{"formula": "interfacial Ta in the Ir(111)/Ti-TiN(111) coincidence interface (Ti-terminated TiN)", "case": "one impurity atom per 1.02 nm², near-coincidence match of 16:13 surface cells, in-plane rotation 13.9°, misfit accommodated by straining TiN 0.8% and 0.8%", "xc": "DFT (PBEsol)", "remark": "not checked against measurements; an idealized interface, with no sites tried inside the TiN", "segregation energy from a substitutional site in bulk Ir (negative if bound) (most stable site) [eV]": 0.13}
{"formula": "oxygen impurity at the CSL Σ3 (112)[1-10] symmetric tilt boundary in face-centred cubic iridium", "case": "1 solute atom per 0.72 nm²", "xc": "RPBE", "remark": "the same calculation in r2SCAN missed its lab check", "segregation energy from a substitutional site in bulk Ir (negative if bound) (most stable site) [eV]": -0.58}